- ZrMoN2 [P-6m2]: SevenNet-0 (machine-learned potential) mean atomic volume 13.1 A^3/atom
- AuBa2S4Sb [Pmmm, no. 47], P = 1.5 GPa: GGA-PBEsol mean atomic volume 26.6 A^3/atom